Calculated properties

wurtzite GaAs in P63mc / GGA-PBEsol / electron band mass 0.03 m₀; vs measured: GaAs (phase not stated): electron mass 0.067 m_e (zone centre)
MnSeTe, two-dimensional crystal, bilayer, 180° twist, Se on top of Se / GGA-PBEsol / net spin moment 1.0 μB per atom